## excess nitrogen atom in a-Ru72B28, single periodic cell, energetically preferred site, surrounded by Ru at 1.95, 1.99, 1.99, 2.02, 2.15 Å
r2SCAN meta-GGA results
remark: a most stable site has a host atom moved to another place, and a lower one may have been missed; a learned potential made the glass
N vib. freq. (lowest of 3, fixed host): 456 cm-1
rigid-host ν_vib(N) for the middle of the three modes: 538 cm-1
highest of the three N vibrational frequencies with host atoms fixed: 665 cm-1